Computed values

Crystal & Symmetry & System & Functional & Distance from the Ta atom to its nearest neighbour, Ga (charge +2) [Å] & Distance from the Ta atom to its nearest neighbour, Ga (charge +1) [Å] & Distance from the Ta atom to its nearest neighbour, Ga (charge 0) [Å] & Distance from the Ta atom to its nearest neighbour, Ga (charge -1) [Å] \\
\hline
luzonite Ga3AlAs4 & P-43m & interstitial Ta, an ordered alloy & DD-RSH-CAM & 2.68 & 2.62 & 2.60 & 2.57 \\